## MnWPt10 [C2/m, no. 12]
vdW-DF-cx results
remark: not the ground state
spin polarization around the Fermi energy: 6.62 %
maximum site-projected spin moment: 3.933 μ_B